Relaxed structures from a DFT study of an N vacancy near the interface of Si2N2O on Si(001)

They can include metastable forms and reference structures, such as a clean host or a free molecule. Learned potentials proposed many of the starting structures, and made any amorphous part.

A periodic cell (H16N99O50Si322, charge -1), relaxed in HSE06:
487
Lattice="11.5491 11.5491 0 -11.5491 11.5491 0 -0.0578 0.2343 28.0609" pbc="T T T"
O -4.217 7.5 0.091
O 7.344 7.465 0.109
N 11.299 11.739 0.156
N -0.211 11.764 0.165
N -8.053 14.85 0.37
N 3.5 14.874 0.362
Si 6.524 11.483 0.647
Si -2.053 3.902 0.727
Si -4.99 11.471 0.679
Si -2.033 15.433 0.742
Si -5.679 7.628 0.853
Si 5.901 7.605 0.9
Si 1.367 7.767 0.911
Si -10.201 11.858 0.892
Si 1.387 11.876 0.894
Si -6.455 15.216 0.935
Si 5.096 15.238 0.932
Si 1.345 19.303 0.91
Si -1.069 7.799 1.02
Si -1.831 11.633 0.981
Si 9.68 11.636 0.974
Si -1.09 19.344 1.017
Si 2.075 4.005 1.141
Si 2.077 15.566 1.136
Si -9.668 9.795 2.045
Si -1.925 5.859 2.095
Si -5.59 9.635 2.102
Si 5.96 9.643 2.096
Si 1.896 9.804 2.05
Si -5.732 13.337 2.12
Si 5.807 13.346 2.108
Si -1.927 17.399 2.099
Si 5.595 5.681 2.208
Si 5.584 17.257 2.188
Si -2.027 2.05 2.251
Si -1.786 9.671 2.266
Si -2.008 13.589 2.264
Si -1.804 21.222 2.261
Si 1.66 2.07 2.408
Si 1.925 5.972 2.363
Si 1.674 13.632 2.411
Si 1.918 17.523 2.367
Si -7.658 9.756 3.377
Si 3.9 9.755 3.381
Si -3.908 5.811 3.452
Si -7.75 13.452 3.483
Si 3.806 13.462 3.485
Si -3.902 17.346 3.465
Si -0.069 5.77 3.602
Si -3.764 9.611 3.574
Si 7.776 9.619 3.575
Si 0.097 9.745 3.628
Si -3.918 13.53 3.596
Si 7.62 13.532 3.589
Si -0.073 17.319 3.607
Si 0.082 21.292 3.622
Si -0.196 2.037 3.746
Si 3.826 5.92 3.695
Si 3.825 17.478 3.69
Si -0.179 13.584 3.753
Si -3.88 3.933 4.896
Si -3.866 7.7 4.918
Si -0.013 7.76 4.921
Si -7.686 7.896 4.915
Si 3.866 7.893 4.916
Si -7.724 11.588 4.889
Si -3.85 11.575 4.914
Si 3.829 11.593 4.888
Si 7.696 11.581 4.915
Si -7.719 15.419 4.867
Si 3.834 15.428 4.866
Si -3.872 15.474 4.91
Si -3.871 19.25 4.915
Si -0.02 19.311 4.921
Si -0.039 0.073 5.016
Si -0.031 11.621 5.024
Si -0.072 3.942 5.052
Si -0.068 15.491 5.056
Si -5.807 15.48 6.249
Si 5.743 15.487 6.248
Si -2.008 3.936 6.336
Si 1.93 3.89 6.272
Si -1.943 7.749 6.299
Si -5.782 7.803 6.3
Si 1.926 7.785 6.274
Si 5.767 7.801 6.302
Si -9.626 11.62 6.298
Si -5.793 11.609 6.256
Si -1.97 11.595 6.338
Si 1.931 11.621 6.302
Si 5.756 11.613 6.258
Si 9.577 11.598 6.337
Si 1.934 15.443 6.273
Si -2.002 15.481 6.345
Si -1.949 19.299 6.299
Si 1.922 19.336 6.273
Si 1.942 5.825 7.611
Si 5.735 5.839 7.636
Si -5.787 13.557 7.612
Si 5.762 13.562 7.612
Si 1.94 17.377 7.612
Si 5.735 17.392 7.636
Si -1.962 5.841 7.69
Si -9.652 9.7 7.657
Si -5.787 9.725 7.665
Si -1.97 9.676 7.687
Si 1.902 9.7 7.658
Si 5.761 9.726 7.664
Si 9.575 9.678 7.686
Si -9.625 13.545 7.655
Si -1.965 13.542 7.673
Si 1.926 13.548 7.656
Si 9.582 13.548 7.668
Si -1.963 17.39 7.691
Si -0.017 2.005 8.997
Si -3.899 5.838 9.027
Si 0.012 5.803 8.979
Si 3.825 5.821 9.014
Si -7.719 9.721 9.018
Si -0.016 9.697 9.02
Si 3.832 9.721 9.022
Si -7.699 13.575 8.996
Si -3.891 13.556 9.016
Si -0.016 13.553 9
Si 3.851 13.578 8.997
Si 7.659 13.563 9.016
Si -3.9 17.384 9.028
Si 0.011 17.352 8.98
Si 3.824 17.372 9.013
Si -0.021 21.245 9.02
Si -3.89 9.725 9.055
Si 7.657 9.728 9.054
Si 0.011 7.728 10.316
Si 3.829 7.76 10.33
Si 0.006 19.274 10.317
Si 3.828 19.311 10.329
Si -0.017 0.099 10.364
Si -0.001 3.905 10.398
Si -3.902 7.769 10.359
Si 7.643 7.77 10.355
Si -0.015 11.649 10.367
Si -7.708 11.679 10.367
Si -3.886 11.67 10.411
Si 3.84 11.683 10.369
Si 7.661 11.676 10.409
Si -7.729 15.459 10.417
Si -3.886 15.454 10.415
Si -0.005 15.454 10.399
Si 3.819 15.462 10.418
Si 7.664 15.46 10.416
Si -1.928 7.74 11.628
Si -1.935 19.283 11.626
Si -5.827 7.737 11.707
Si 5.722 7.736 11.707
Si 1.922 7.766 11.689
Si -9.633 11.721 11.719
Si -1.932 11.663 11.732
Si 1.916 11.723 11.724
Si 9.616 11.666 11.727
Si 1.919 19.317 11.687
Si -1.931 3.907 11.763
Si 1.898 3.908 11.814
Si -5.818 11.683 11.776
Si 5.731 11.69 11.775
Si -5.813 15.438 11.793
Si -1.936 15.448 11.765
Si 5.735 15.444 11.794
Si 1.896 15.456 11.814
Si -1.916 9.66 12.948
Si 1.911 9.75 12.948
Si -9.638 9.75 12.948
Si -1.918 21.209 12.937
Si -5.847 9.683 12.993
Si 5.7 9.688 12.986
Si -1.957 5.879 13.054
Si 1.93 5.882 13.114
Si -5.8 17.376 13.113
Si -1.981 17.42 13.053
Si 1.921 17.433 13.108
Si 5.747 17.382 13.115
Si -1.889 1.997 13.177
Si -1.892 13.54 13.184
Si -9.656 13.554 13.258
Si -5.826 13.566 13.257
Si 1.892 13.557 13.264
Si 5.721 13.575 13.257
Si -3.871 9.556 14.208
Si 7.677 9.552 14.194
Si -7.774 9.705 14.338
Si 3.775 9.713 14.332
Si 0.008 9.83 14.277
Si 0.005 21.389 14.268
Si -0.041 6.011 14.393
Si -0.061 17.558 14.373
Si -3.859 5.811 14.451
Si 3.857 5.812 14.509
Si -3.817 13.506 14.533
Si 7.736 13.513 14.524
Si -3.876 17.346 14.47
Si 3.846 17.37 14.507
Si -0.025 2.055 14.686
Si -7.758 13.54 14.707
Si 3.79 13.548 14.712
Si -0.03 13.595 14.695
Si -3.883 11.381 15.595
Si 7.67 11.381 15.57
Si -3.928 7.769 15.739
Si 3.789 7.82 15.711
Si 7.603 7.772 15.736
Si 0.008 8.014 15.681
Si 3.775 19.369 15.728
Si -0.019 19.561 15.653
Si 0.022 4.207 15.848
Si -0.015 15.761 15.833
Si -3.716 3.936 15.88
Si -7.754 11.445 15.91
Si 3.8 11.449 15.906
Si -0.1 11.49 15.944
Si -3.746 15.461 15.909
Si -0.104 23.057 15.93
Si 3.814 4.007 16.082
Si 3.8 15.578 16.083
Si -1.967 8.237 16.918
Si -5.7 10.706 16.893
Si 5.857 10.713 16.874
Si -1.983 19.8 16.901
Si 1.891 7.879 17.103
Si -5.886 8.202 17.054
Si 5.651 8.19 17.067
Si 1.84 19.434 17.085
Si -2.173 11.134 17.167
Si 9.373 11.147 17.151
Si 5.913 15.289 17.2
Si -1.796 4.454 17.305
Si 1.82 4.651 17.336
Si -9.724 11.111 17.263
Si 1.836 11.105 17.274
Si -5.661 15.224 17.25
Si -1.831 16.002 17.307
Si 1.772 16.229 17.313
N 1.743 6.307 18.04
N 1.967 9.446 18.005
N 9.125 9.618 18.027
O -2.27 12.566 18.007
O 9.317 12.592 17.972
N 1.658 17.88 18.027
N 1.878 21.005 17.987
N -2.422 9.605 18.052
N 6.139 13.821 18.192
H -1.48 3.371 18.255
N -5.464 13.746 18.276
H -1.515 14.926 18.267
O 5.28 7.233 18.391
O -6.209 7.311 18.432
O 1.508 3.499 18.483
Si -1.708 6.604 18.475
O 1.409 15.103 18.463
Si -1.804 18.163 18.458
N -9.605 12.21 18.607
N 1.909 12.276 18.554
N 6.312 16.297 18.606
Si -5.392 12.05 18.736
Si 6.172 12.13 18.658
N -5.291 16.237 18.659
N -3.324 18.743 19.042
N -3.224 7.165 19.102
Si 1.733 2.206 19.426
Si 5.449 5.987 19.443
Si 8.25 8.895 19.44
Si 1.691 13.808 19.384
Si 5.504 17.564 19.419
Si -3.202 8.859 19.485
N 4.849 11.406 19.471
Si -2.707 13.02 19.49
Si 8.856 13.049 19.451
Si -4.929 14.811 19.534
Si 6.659 14.857 19.472
N -0.441 7.054 19.642
N -6.684 11.208 19.611
Si 3.306 11.993 19.647
Si 1.216 6.562 19.714
Si 1.801 9.428 19.735
Si -8.229 11.888 19.717
Si 1.087 18.122 19.688
N -0.561 18.604 19.654
Si 1.624 21.008 19.695
O 6.798 9.504 19.798
N 7.502 12.091 19.814
H -3.596 6.674 19.909
O -4.691 9.393 19.94
N -4.052 12.034 19.883
N 3.337 13.702 19.889
N 8.261 14.616 19.943
H -3.704 18.279 19.861
N -8.177 13.597 19.976
N -3.319 14.572 19.983
N 4.102 16.734 19.985
O 0.048 21.202 20.046
N 4.086 5.137 20.087
O 0.208 9.608 20.054
N 2.091 19.467 20.342
N 2.31 7.882 20.385
O -1.428 12.729 20.438
O 10.114 12.723 20.418
Si 5.351 10.06 20.604
N -9.032 10.621 20.605
N 2.525 10.742 20.569
Si 4.113 15.011 20.623
Si -0.63 8.398 20.723
Si -6.01 10.009 20.747
Si -7.449 14.961 20.7
Si -0.767 19.961 20.729
N 1.339 5.293 20.805
O -5.265 6.489 20.824
O 6.204 6.564 20.808
O 5.703 14.702 20.791
N 1.331 16.875 20.782
N 0.797 2.47 20.933
N -2.251 8.803 20.935
N 0.802 14.058 20.923
O -5.855 14.655 20.871
N -2.398 20.32 20.937
Si 2.988 17.046 21.232
Si 2.971 5.457 21.354
N -6.808 8.595 21.43
Si 7.454 11.901 21.524
Si -0.718 2.045 21.582
Si -4.042 11.875 21.599
Si -0.693 13.609 21.588
Si -3.106 3.268 21.664
Si -3.115 14.798 21.7
O -1.494 3.483 21.786
Si 1.316 3.876 21.799
O -1.507 15.024 21.812
Si 1.343 15.458 21.783
Si 3.083 19.687 21.795
N 3.031 3.832 21.921
Si 3.413 8.013 21.881
N 5.967 11.231 21.886
N 3.063 15.453 21.864
N -5.509 11.125 21.996
H -3.841 4.438 22.128
Si -5.628 7.454 22.106
Si 5.683 7.365 22.171
O 0.032 8.174 22.189
Si 2.532 10.773 22.248
H -3.857 15.966 22.158
O -0.085 19.751 22.19
Si -9.129 10.762 22.281
N -2.825 10.96 22.337
N 8.62 10.951 22.323
N 8.045 13.317 22.44
Si -2.82 9.278 22.475
Si 8.531 9.262 22.458
N -3.49 13.298 22.498
N 3.067 18.144 22.508
N 2.912 6.506 22.677
N -4.35 8.47 22.729
N 6.934 8.518 22.691
O -7.929 11.695 22.733
O 3.601 11.855 22.701
O -10.489 11.392 22.819
O 1.15 11.309 22.892
N -8.963 9.243 22.986
N 2.892 9.267 22.954
N -0.826 1.37 23.189
Si -6.409 11.842 23.233
Si 5.14 11.942 23.155
N -0.752 12.913 23.186
H 6.496 9.042 23.449
Si -2.38 12.24 23.399
Si 9.091 12.236 23.37
N -6.39 13.547 23.418
N 5.183 13.648 23.39
H 6.052 14.157 23.433
N 0.789 15.812 23.431
N 0.772 4.198 23.462
N 5.344 6.189 23.512
N -6.165 6.394 23.47
H -5.528 14.069 23.454
H -4.739 8.845 23.593
Si -0.383 8.073 23.744
Si -0.523 19.627 23.742
Si 0.772 1.032 23.878
O -3.588 6.066 23.881
N -1.766 9.121 23.908
Si 0.854 12.567 23.873
O -3.626 17.633 23.882
N -1.934 20.632 23.897
N -0.987 6.511 23.979
N -9.38 13.6 23.982
N 2.187 13.68 23.953
Si 3.766 17.53 23.984
N -1.044 18.038 23.952
Si 3.738 5.868 24.061
Si -7.707 14.084 24.328
Si 3.863 14.171 24.29
Si -0.22 5.096 24.449
N 3.469 15.877 24.442
Si -0.253 16.643 24.424
N 3.455 4.221 24.499
Si -5.015 5.981 24.616
Si 2.356 9.319 24.591
Si -5.033 17.455 24.645
Si 2.163 20.894 24.634
Si 1.855 3.597 24.68
Si 1.869 15.226 24.665
Si -2.326 5.954 24.843
N 0.993 8.211 24.789
N -6.133 11.315 24.828
N 5.399 11.392 24.759
Si -2.365 17.487 24.839
N 0.825 19.774 24.838
H -9.785 10.69 24.918
H 1.965 10.661 24.93
N -2.993 11.556 24.901
N 8.489 11.572 24.892
N -1.673 4.365 25.04
N -1.692 15.9 25.038
H -6.355 10.378 25.133
H 5.196 10.447 25.053
Si -2.313 10.022 25.271
Si 9.128 10.019 25.262
O -4.915 15.967 25.27
O 6.551 16.042 25.252
O -11.034 12.203 25.436
O 0.586 12.197 25.437
N 3.175 18.359 25.388
N 3.231 6.694 25.498
O 3.579 9.206 25.722
O -5.114 7.132 25.769
O 6.397 7.055 25.804
O -8.142 9.307 25.753
N 0.675 5.533 25.899
Si 1.538 6.978 25.879
N 0.666 17.07 25.866
Si 1.477 18.54 25.858
Si 5.411 12.534 26.032
N -7.44 13.558 25.994
N 4.116 13.634 25.96
O -3.451 9.187 26.091
O 8.008 9.181 26.109
Si -6.129 12.481 26.084
N 6.854 13.516 26.139
N -4.682 13.459 26.168
O -2.64 6.687 26.259
O -1.129 10.471 26.299
N -1.736 13.272 26.323
N 9.778 13.282 26.326
N 1.623 14.781 26.335
O -2.658 18.235 26.253
O -1.209 22.013 26.27
N 1.598 3.196 26.356
Si -3.271 12.504 26.371
Si 8.24 12.533 26.356
Si -1.79 3.428 26.457
Si -0.553 12.005 26.535
Si 10.931 11.99 26.531
Si -1.781 14.968 26.462
Si -3.851 7.715 26.6
Si -4.652 15.12 26.637
Si 6.876 15.176 26.608
Si -3.891 19.238 26.602
Si 3.513 19.497 26.649
Si 3.575 7.89 26.683
Si 2.937 13.981 27.139
Si -8.627 13.948 27.158
Si 0.794 4.406 27.262
Si 0.799 15.967 27.252
N -3.179 3.875 27.38
N 1.981 7.701 27.394
O 5.447 11.662 27.424
N -3.165 15.381 27.41
N 1.953 19.212 27.387
O -6.088 11.618 27.475
O -5.759 15.73 27.601
O 5.79 15.776 27.602
N -0.764 3.973 27.71
O -6.871 8.005 27.734
H -1.541 8.173 27.673
N -0.753 15.526 27.707
H -1.552 19.713 27.668
O 4.691 7.969 27.81
O -9.165 12.533 27.806
O 2.409 12.564 27.796
N -3.389 11.819 28.012
N 8.125 11.837 27.997
